DFT results

reaction Rh(EtCp)(chd)* → Rh(cyclo[CH2CHCHCHCHCH])(EtCp)* + H* on Rh(211) precovered with 1.1 (EtCp) per nm², 1.78 nm² cell, chd: 1,3-cyclohexadiene / r2SCAN+rVV10//rev-vdW-DF2 (remark: the same calculation in rev-vdW-DF2 missed its lab check on clean surfaces' barriers; the slab's lower magnetic state isn't used) / ETS relative to the gas-phase reactant: -3.23 eV / change in apparent activation energy relative to the clean surface, both measured from the gas phase: 0.45 eV
surface reaction Ru(dmbd)(CO)3* -> Ru(CH3C(CH2)C(CH2)CH2)(CO)3* + H* over the (10-15) facet of Ru precovered with 5.9 CO per nm², 1.69 nm² cell, dmbd: 2,3-dimethylbutadiene / RPBE//rev-vdW-DF2 (remark: any barrier to entering the layer is left out) / ETS relative to the gas-phase reactant: 0.15 eV